Calculated properties

Task: estimate the hybrid DFT (HSE06) result for cubic PtSTe (F$\bar{4}$3m, #216).
Answer: calculated band gap 1.14 eV

Q: What does PBE0@PBE give for trigonal CsRbSnF$_{6}$ (P3m1, #156) (+2% biaxial strain in the (10-10) plane)?
A: The calculated band gap is 8.55 eV.

Q: What does GFN1-xTB (tight binding) give for GeSi5C6 (P3m1) (on the lattice of PbSi5C6)?
A: The calculated band gap is 2.37 eV.

Q: What does HSE06@PBE give for monoclinic Zn$_{2}$As$_{2}$O$_{7}$ (C2/m, #12)?
A: The calculated band gap is 4.10 eV.

Task: estimate the DFT (r2SCAN) result for tetragonal Bi$_{2}$ScAlO$_{6}$ (P4/mmm, #123).
Answer: calculated band gap 1.14 eV

Q: What does DFT-PBE give for LaPb2TaO6 (C2/m) (+1.2% biaxial strain in the (001) plane)?
A: The calculated band gap is 1.84 eV.

Q: What does HSE06@PBE give for monoclinic MgSnO$_{2}$ (P2$_{1}$/m, #11)?
A: The calculated band gap is 2.60 eV.

Task: estimate the DFT (r2SCAN) result for trigonal Hf$_{2}$TiC$_{3}$ (P$\bar{3}$m1, #164).
Answer: calculated band gap 0.00 eV